Computed values

* CaAg2Ge2 (I4/mmm): r2SCAN + SOC (remark: not checked against measurements) G/A (ballistic) across (001) 0.560 ×10¹⁵ S/m², G/A (ballistic) across (100) 0.423 ×10¹⁵ S/m², G/A (ballistic) across (110) 0.442 ×10¹⁵ S/m², G/A (ballistic) across (101) 0.451 ×10¹⁵ S/m², G/A (ballistic) across (111) 0.446 ×10¹⁵ S/m², ballistic conductance per area, mean over all planes 0.480 ×10¹⁵ S/m²
* C40 VSi2 (P6222): LAK (remark: not checked against measurements) G/A (ballistic) across (0001) 0.392 ×10¹⁵ S/m², G/A (ballistic) across (10-10) 0.395 ×10¹⁵ S/m², G/A (ballistic) across (11-20) 0.399 ×10¹⁵ S/m², G/A (ballistic) across (10-11) 0.427 ×10¹⁵ S/m², ballistic conductance per area, mean over all planes 0.417 ×10¹⁵ S/m²
* CaNiGe2 (Cmcm), r²SCAN geometry, c < a < b setting: r2SCAN G/A (ballistic) across (001) 0.655 ×10¹⁵ S/m², G/A (ballistic) across (100) 0.544 ×10¹⁵ S/m², G/A (ballistic) across (010) 0.426 ×10¹⁵ S/m², G/A (ballistic) across (110) 0.545 ×10¹⁵ S/m², G/A (ballistic) across (101) 0.602 ×10¹⁵ S/m², G/A (ballistic) across (011) 0.645 ×10¹⁵ S/m²
* Y4RuCd (F-43m), r2SCAN lattice parameters and atomic positions: PBEsol G/A (ballistic) across (001) 0.121 ×10¹⁵ S/m², G/A (ballistic) across (110) 0.121 ×10¹⁵ S/m², G/A (ballistic) across (111) 0.120 ×10¹⁵ S/m²
* B11 ZrAg (P4/nmm), r2SCAN structure: HSE06 G/A (ballistic) across (001) 0.433 ×10¹⁵ S/m², G/A (ballistic) across (100) 0.583 ×10¹⁵ S/m², G/A (ballistic) across (110) 0.557 ×10¹⁵ S/m², G/A (ballistic) across (101) 0.563 ×10¹⁵ S/m², G/A (ballistic) across (111) 0.554 ×10¹⁵ S/m²
* Ta3AlC2 MAX phase, r2SCAN lattice parameters and atomic positions: r2SCAN + SOC G/A (ballistic) across (0001) 0.0585 ×10¹⁵ S/m², G/A (ballistic) across (10-10) 0.0659 ×10¹⁵ S/m², G/A (ballistic) across (11-20) 0.0660 ×10¹⁵ S/m², G/A (ballistic) across (10-11) 0.0658 ×10¹⁵ S/m²
* YGe3 (Cmcm), r2SCAN structure, axes c < a < b: r2SCAN G/A (ballistic) across (111) 0.522 ×10¹⁵ S/m²
* Zr2Cd (I4/mmm), r2SCAN structure: r2SCAN + SOC G/A (ballistic) across (001) 0.438 ×10¹⁵ S/m², G/A (ballistic) across (100) 0.598 ×10¹⁵ S/m², G/A (ballistic) across (110) 0.623 ×10¹⁵ S/m², G/A (ballistic) across (101) 0.597 ×10¹⁵ S/m², G/A (ballistic) across (111) 0.624 ×10¹⁵ S/m²
* Li2RhAl (F-43m): r2SCAN (remark: not checked against measurements) G/A (ballistic) across (001) 0.804 ×10¹⁵ S/m², G/A (ballistic) across (110) 0.760 ×10¹⁵ S/m², G/A (ballistic) across (111) 0.766 ×10¹⁵ S/m², ballistic conductance per area, mean over all planes 0.780 ×10¹⁵ S/m²
* LaNi2Al3 (Cmcm), r2SCAN structure, axes c < b < a: LAK G/A (ballistic) across (111) 0.346 ×10¹⁵ S/m²
* Li4RhH4 (I4/m), r2SCAN lattice parameters and atomic positions: r2SCAN + SOC G/A (ballistic) across (001) 0.421 ×10¹⁵ S/m², G/A (ballistic) across (100) 0.319 ×10¹⁵ S/m², G/A (ballistic) across (110) 0.310 ×10¹⁵ S/m², G/A (ballistic) across (101) 0.417 ×10¹⁵ S/m², G/A (ballistic) across (111) 0.403 ×10¹⁵ S/m²
* LuNiSi2 (Cmcm), r2SCAN-relaxed structure, a < c < b: r2SCAN + SOC G/A (ballistic) across (001) 0.583 ×10¹⁵ S/m², G/A (ballistic) across (100) 0.546 ×10¹⁵ S/m², G/A (ballistic) across (010) 0.422 ×10¹⁵ S/m², G/A (ballistic) across (110) 0.545 ×10¹⁵ S/m², G/A (ballistic) across (101) 0.556 ×10¹⁵ S/m², G/A (ballistic) across (011) 0.580 ×10¹⁵ S/m²
* YB2C2 (P4/mbm), r2SCAN structure: PBEsol G/A (ballistic) across (001) 0.555 ×10¹⁵ S/m², G/A (ballistic) across (100) 0.500 ×10¹⁵ S/m², G/A (ballistic) across (110) 0.503 ×10¹⁵ S/m², G/A (ballistic) across (101) 0.514 ×10¹⁵ S/m², G/A (ballistic) across (111) 0.516 ×10¹⁵ S/m²
* YNiAl2 (Cmcm), r2SCAN-relaxed structure, a < c < b: r2SCAN G/A (ballistic) across (111) 0.484 ×10¹⁵ S/m²
* NbTe4 (P4/mcc), r2SCAN structure: LAK (remark: without dispersion, so weakly bound layers or chains may lie too far apart) G/A (ballistic) across (001) 0.250 ×10¹⁵ S/m², G/A (ballistic) across (100) 0.117 ×10¹⁵ S/m², G/A (ballistic) across (110) 0.117 ×10¹⁵ S/m², G/A (ballistic) across (101) 0.204 ×10¹⁵ S/m², G/A (ballistic) across (111) 0.179 ×10¹⁵ S/m²
* β-ZrNiH (Cmcm), r2SCAN-relaxed structure, a < c < b: PBEsol G/A (ballistic) across (001) 0.793 ×10¹⁵ S/m², G/A (ballistic) across (100) 0.909 ×10¹⁵ S/m², G/A (ballistic) across (010) 0.375 ×10¹⁵ S/m², G/A (ballistic) across (110) 0.873 ×10¹⁵ S/m², G/A (ballistic) across (101) 0.867 ×10¹⁵ S/m², G/A (ballistic) across (011) 0.757 ×10¹⁵ S/m²